Simulation summary

[r2SCAN+U+rVV10] LuWO4 (space group P-1) (remark: without LO-TO splitting): ω_max(Γ) = 846 1/cm
[HSE06 hybrid DFT] Mg2Ge3O8 (space group P4_332): calculated minimum vertical gap between the valence and conduction bands = 5.40 eV
[r2SCAN, from the optical spectrum] RhZn6 (space group C2/c): Drude plasma energy ħω_p = 5.33 eV
[PBEsol with the coupling to phonons] Zr4AlGe (space group I422): electronic specific heat coefficient γ = 15.49 mJ/(mol K²)
[phonons alone in PBEsol, with the spins held in order, at 300 K] D03 Fe3Ni: phonon-limited electron mean free path at 300 K = 39.1 nm, phonon-limited electrical resistivity at 300 K = 4.03 uOhm cm
[HSE06 hybrid DFT] HgGa2Se3 (space group P2_1/m) (remark: or more): HSE06 conduction-band effective mass in the heavy-mass direction = 50 m₀
[r2SCAN+U] Y2CrSbO7 (space group Imma): phonon mean free path at 50% cumulative lattice thermal conductivity at 300 K (BTE, r2SCAN+U) = 29.4 nm, four-phonon scattering fraction for heat-carrying modes at 300 K from the Boltzmann transport equation with r2SCAN+U = 17.7 %, relative increase in r²SCAN+U κ_ph at T = 300 K with isotope scattering switched off = 0.09 %
[r2SCAN meta-GGA] BeAl2O4 (space group Pnma) (remark: without LO-TO splitting): ω_max(Γ) = 974 1/cm